Simulation summary

Task: estimate the WC result for a (101̄0)-oriented surface of trigonal Ru₂RhAl₃ [P3̄m1] (14.6 Å thick).
Answer: density of states within about 0.2 eV of the Fermi energy 0.658 states/eV per atom

Q: What does DFT-PBEsol give for trigonal In₂AlPAs₂ [P3̄m1]?
A: The density of states within about 0.2 eV of the Fermi energy is 0.493 states/eV per atom.

Q: What does DFT-PBEsol give for a (101̄0)-oriented surface of trigonal TiNb₂Ru₃ [P3̄m1] (15.2 Å thick) (remark: doubtful: the cells may differ in a second way, such as a distortion that only some of them made, so their differences needn't come from the stated change)?
A: The density of states within about 0.2 eV of the Fermi energy is 0.765 states/eV per atom.

Q: What does BEEF-vdW give for a (100)-oriented surface of monoclinic FePd₆Zn₅ [C2/m] (13.0 Å thick)?
A: The density of states within about 0.2 eV of the Fermi energy is 0.437 states/eV per atom, the degree of spin polarisation around EF is -37.70 % and the largest atomic spin magnetic moment is 3.084 μ_B.

Task: estimate the DFT-r2SCAN result for monoclinic Ti₂Te₃ [C2/m].
Answer: density of states within about 0.2 eV of the Fermi energy 0.716 states/eV per atom

Q: What does r2SCAN-L give for NiSn [P63/mmc]?
A: The density of states within about 0.2 eV of the Fermi energy is 0.520 states/eV per atom and the average electron speed at the Fermi level is 6.980 10⁵ m/s.

Q: What does DFT-r2SCAN give for a (101)-oriented surface of tetragonal Ir₅ZnAl₄ [P4/mmm] (11.7 Å thick)?
A: The density of states within about 0.2 eV of the Fermi energy is 0.298 states/eV per atom.

Q: What does r2SCAN+rVV10 give for a nanosheet of trigonal GaAl₃N₃Sb [P3m1] (layer number N = 1) (remark: doubtful)?
A: The density of states within about 0.2 eV of the Fermi energy is 0.202 states/eV per atom.

Task: estimate the DFT-PBEsol result for a (112̄0)-oriented surface of rhombohedral Ca₂BiS [R3̄m] (4.0 Å thick) (remark: doubtful).
Answer: density of states within about 0.2 eV of the Fermi energy 0.074 states/eV per atom

Task: estimate the DFT-PBEsol result for a (101)-oriented surface of tetragonal Nb₄ZnSi [P4/mcc] (3.9 Å thick).
Answer: density of states within about 0.2 eV of the Fermi energy 0.767 states/eV per atom

Q: What does DFT-r2SCAN give for a (112̄0)-oriented surface of rhombohedral CoCu₅Sn₆ [R3̄] (7.0 Å thick)?
A: The density of states within about 0.2 eV of the Fermi energy is 0.561 states/eV per atom.

Q: What does DFT-PBEsol give for tetragonal La₃AuGa₂ [P4/mmm]?
A: The density of states within about 0.2 eV of the Fermi energy is 0.872 states/eV per atom.